DFT results

Calculations on Cd4S2SeTe (space group Amm2, #38) with Stillinger-Weber (force field) yield a Hill shear modulus of 31.13 GPa, a Hill-averaged Young's modulus of 78.26 GPa, a VRH Poisson's ratio of 0.257, a polycrystalline P-wave velocity of 4.196 km/s, a shear sound speed (polycrystalline) of 2.400 km/s and an elastic Debye temperature θD of 262.5 K.
Calculations on In5PAs2Sb2 (space group R3m, #160) with rev-vdW-DF2 yield a DOS near EF (about ±0.2 eV) of 0.046 states/eV per atom.
With HSE06 hybrid DFT, we obtain for MgZn2As2 (space group P-3m1, #164) a calculated band-gap energy of 0.7 eV.
Calculations on CaAgSb (space group F-43m, #216) with PET-OMAD-S (machine-learned potential) yield a polycrystalline P-wave velocity of 3.866 km/s, a shear sound speed (polycrystalline) of 2.176 km/s and an elastic Debye temperature θD of 245.5 K.
With DFT (PBEsol), we obtain for HfZrRh6 (space group P4/mmm, #123) a lowest ω_opt(Γ) (< 0 if imaginary) of 109.2 1/cm, a phonon-induced electrical resistivity parallel to the basal plane at 300 K of 11.72 μΩ·cm, a phonon-limited resistivity along the c axis at 300 K of 11.48 μΩ·cm, an electron-phonon coupling parameter of 0.346 and an electron mean free path (EMFP) at 300 K of 8.142 nm.
With DFT-LDA, we obtain for PtN2O2 (space group R-3m) (at 1 GPa) (remark: without LO-TO splitting) a highest-frequency Γ mode without LO–TO splitting of 2384 1/cm.
With r2SCANh, we obtain for COS (space group R3m, #160) (at a pressure of 4.5 GPa) a calculated smallest direct gap of 5.521 eV.
Calculations on Ba4SeTe3 (space group Cmmm, #65) (+1.6% (001) biaxial strain, out-of-plane dimension fixed) with r2SCAN meta-GGA yield a lowest ω_opt(Γ) (< 0 if imaginary) of 44.96 1/cm, a mean clamped-ion dielectric constant of 5.108 and a polarization-averaged long-wavelength refractive index of 2.260.
With DFT (PBEsol), we obtain for Sr4Te2BrCl3 (space group Cm, #8) a lowest ω_opt(Γ) (< 0 if imaginary) of 48.69 1/cm, a mean clamped-ion dielectric constant of 4.249 and a polarization-averaged long-wavelength refractive index of 2.061.
With BEEF-vdW, we obtain for Zr2MoAu (space group Fm-3m, #225) (constrained to the Ti2MoAu lattice) (remark: without LO-TO splitting) a highest-frequency Γ mode without LO–TO splitting of 237 1/cm.
Calculations on YOs2Al2B (space group P4/mmm, #123) with r2SCAN meta-GGA yield a DOS near EF (about ±0.2 eV) of 0.354 states/eV per atom, a Hill shear modulus of 105.6 GPa, a Hill-averaged Young's modulus of 263.1 GPa, a second-order elastic constant C11 of 422.9 GPa, a second-order elastic constant C12 of 98.98 GPa and a second-order elastic constant C13 of 64.67 GPa.
Calculations on CrNi5 (space group Cmmm, #65) with OFR2 yield a DOS near EF (about ±0.2 eV) of 1.448 states/eV per atom, a spin polarisation in the vicinity of the Fermi level of 3.14 % and a largest local magnetic moment (spin contribution) of 2.132 μB.